{"compound": "Tl2SnCl6", "space_group": "Fm-3m", "system": "+1.5% biaxial strain in the (001) plane, other dimensions held", "method": "PBEsol", "E_strain [meV/atom]": 1.084, "mean in-plane normal stress in the tension-positive convention [GPa]": 0.551}
{"compound": "Na2CrO4", "space_group": "R-3", "system": "-0.5% biaxial strain in the (0001) plane", "method": "PET-OMat-S (machine-learned potential)", "E_strain [meV/atom]": 0.086, "mean in-plane normal stress in the tension-positive convention [GPa]": -0.177}
{"compound": "BaOsGeO6", "space_group": "P312", "system": "+2.4% shear strain between [1-100] and [11-20]", "method": "r2SCAN", "E_strain [meV/atom]": 1.442, "shear stress σ_s [GPa]": 1.336}
{"compound": "Sc2CoAs", "space_group": "Amm2", "system": "-2.4% biaxial strain in the (010) plane", "method": "MACE-MPA-0 (machine-learned potential)", "E_strain [meV/atom]": 10.54, "mean in-plane normal stress in the tension-positive convention [GPa]": -4.029}